clean GaAs(001)-β2(2×4), reaction Ga(CH3)3(g) → Ga(CH3)2* + CH3* (dissociative adsorption; Ga(CH3)2 goes to the As atom and CH3 to the Ga atom) at a threefold atom at the trench's edge and the dimer atom that it bears (bare Ga and bare As), 2.55 nm² cell
functional: rev-vdW-DF2//r²SCAN+rVV10
remark: not checked against measurements
energy of adsorption before reaction, with negative values for bound states: -0.54 eV
E_rxn (product vs. separated reactants): -1.24 eV

monolayer MoS2, after adsorbing 1.4 H per nm², 1.40 nm² cell
functional: r²SCAN+rVV10
Q_Bader (mean, before modification) of surface S that ends up bonded to 1 added H: -0.66 e
avg. Bader partial charge, surface S carrying 1 added H, after modification: -0.47 e
starting mean length of the surviving S–Mo back bonds at surface S to which 1 added H will be bonded: 2.403 Å
mean bond distance from surface S carrying 1 added H to its back-bonded Mo neighbors, intact bonds, after modification: 2.471 Å

NiCp2 adsorbed on Ni/Si-terminated NiSi(111) precovered with 2.6 Si per nm², 1.54 nm² surface supercell
functional: rev-vdW-DF2
net atoms-in-molecules (AIM) charge of the adsorbate: -1.01 e
ΔWF on adsorption: -0.46 eV
highest harmonic wavenumber of the adsorbate: 3158 cm⁻¹

GaN (wurtzite), Sc content 8.33% of cation sites, uniform switching path through layered-hexagonal, (0001) film, ε_biax = -1%, one quasirandom Ga₄₄Sc₄N₄₈ cell
functional: GGA-PBEsol
remark: not checked against measurements
energy barrier to polarisation reversal, ΔEb: 541.6 meV per formula unit
E_reversed − E_initial (dopants fixed in place): -0.1 meV per formula unit

the gas-phase reaction CdEt2 → CdEt + Et
functional: CCSD(T)//PBE0-D3(BJ)
remark: the same calculation in ωB97M-V missed its lab check
bond dissociation enthalpy at 298 K: 231.8 kJ mol⁻¹

Zr(NMe2)4 adsorbed on bare β-Ga2O3(010), adsorbed without dissociation, 0.73/nm²
functional: HSE06-D3//r²SCAN+rVV10
remark: not checked against measurements; partly dissociated, with a bond stretched by over 18%; the surface is metastable, as it has a lower form; a bond of the surface opens
Ead (negative values indicate attraction to the surface): -5.68 eV

zinc blende gallium phosphide, zinc-for-gallium substitution, [defect] = 1×10²⁰ cm⁻³, q = -1, ignoring scattering from mobile carriers
functional: PBEsol (partly with r²SCAN force constants) + T-matrix and Boltzmann transport
remark: the same calculation in r2SCAN missed its lab check on dopants that give free carriers; the defect's scattering is probably a little low
κph at T = 200 K: 140 W m-1 K-1
κph at T = 400 K: 60.3 W m-1 K-1
κph at T = 600 K: 36.0 W m-1 K-1

Ga vacancy near the interface of Al2O3 on GaN(0001), depth 6.1 Å in GaN, interface 1 = Ga-polar (0001) GaN meeting Al₂O₃, 4 N nearest neighbours
functional: HSE
remark: one site in one model; the defect moves or rebonds away from this site; not converged with the cell's size; this method missed its lab check
effective U for charge state +3: 0.73 eV

gaseous MoCp2Br, name: bromobis(cyclopentadienyl)molybdenum
functional: ωB97M-V//ωB97X-D3(BJ)
2S+1 (ground state): 2

baddeleyite-type hafnium oxide, interstitial cobalt atom, spin-polarized, total moment 1 μB at charge state +2 and 2 μB at charge state +1
functional: HSE06 + one-dimensional multiphonon theory
remark: a lower electronic state was found; other routes probably dominate; such values missed their lab check badly, and real capture can be far faster
σn (direct multiphonon, 300 K, q = +2): 7.9e-22 cm²
σn (direct multiphonon, 150 K, q = +2): 4.7e-22 cm²
σn (direct multiphonon, 450 K, q = +2): 2e-21 cm²
electron capture coefficient Cn at room temperature by direct multiphonon capture, initial charge state +2: 7.4e-15 cm³/s
activation energy of the electron capture cross-section near 300 K, charge state +2: 0.05 eV

the reaction SiH2Br* → SiHBr* + H* on Si/Ti-terminated C54-TiSi2(131) (axes a < b < c)
functional: optB88-vdW//rev-vdW-DF2
remark: not checked against measurements
reaction energy relative to isolated adsorbed species, without coadsorbate interactions: -0.15 eV

reduced-density amorphous InGaZnO₄ (ρ = 5.53 g cm⁻³), Zn atom (bonded to 4 O; 3.77 Å from the defect) at an O vacancy (charge +2; the missing O was bonded to 1 Ga and 3 Zn; nearest metals Ga at 2.3 Å, Zn at 2.6 Å, Zn at 3.1 Å, Zn at 3.5 Å and Ga at 3.6 Å)
functional: r²SCAN
remark: not checked against measurements; a learned potential made the glass; without the cell's charged background, about 0.2 eV higher per unit of positive charge; with the core hole its sign may differ
initial-state Zn 1s binding energy relative to the average for zinc in the defect-free film: -0.39 eV
initial-state ΔBE(Zn 1s) vs. the same atom without the defect: -0.16 eV

the gas-phase dissociative electron attachment e⁻ + InMe(NHtBu) → InMe⁻ + NHtBu
functional: B2GP-PLYP-D3(BJ)//ωB97X-D3(BJ)
remark: not checked against measurements
reaction threshold energy from thermochemistry at 0 K: 1.28 eV

dissociation of adsorbed CH₂C into adsorbed CHC and H on Ir(111)
functional: r²SCAN+rVV10//rev-vdW-DF2
remark: not checked against measurements
reaction energy relative to isolated adsorbed species, without coadsorbate interactions: 0.58 eV

amorphous SiO₂ surface with an OH density of 4.1 nm⁻², reaction Mo(cht)(CO)3 → Mo(cht)(CO)2* + CO (Mo(cht)(CO)3 = tricarbonyl(cycloheptatriene)molybdenum) at a full inhibitor layer of acetic acid (bound by AcOH + OH* → C2H3O2* + H2O; 3.4 per nm²), less one molecule per cell,, 1.45 nm² surface unit cell
functional: ωB97M-V//r²SCAN+rVV10
remark: not checked against measurements; one patch of a glass that a learned potential made; the slab has a lower form
ΔE_rxn (separated reactants → separated products): 0.75 eV

H-covered Si(001)-2×1, reaction Si2H6(g) + H* → SiH3* + SiH4(g) (exchange with a surface group; the two bonds swap partners) at a surface Ge atom next to Ge, 2.36 nm² cell
functional: ωB97M-V//r²SCAN+rVV10 with a CCSD(T) cluster correction
remark: not checked against measurements
energy of adsorption before reaction, with negative values for bound states: -0.47 eV
ΔE_rxn from the separated reactants to the separated products: -0.49 eV
reaction energy from separated reactants to adsorbed products, before desorption: -0.76 eV
desorption energy of the gaseous product: 0.28 eV